1. Si(110), with one H on each top Si atom, then modified (added HCl: 0.8 per nm²), recoil ejection of SiCl from the surface, kick along the outward normal to the group SiCl as a whole, which has 3 Si-Si bonds to the surface and whose Si lies 2.59 Å below the highest atom, 1.25 nm² cell at 0 K, one trajectory after a recoil of 10.49 eV: r²SCAN molecular dynamics greatest force pulling the SiCl back 4.09 eV/Å, rise of the SiCl at the greatest force 1.34 Å, angle of its flight from the normal (as the SiCl comes clear) 62 degrees, kinetic energy of its lateral motion (as the SiCl comes clear) 0.52 eV, kinetic energy of its rotation and vibration (as the SiCl comes clear) 0.54 eV, kinetic energy of the slab (as the SiCl comes clear) 2.00 eV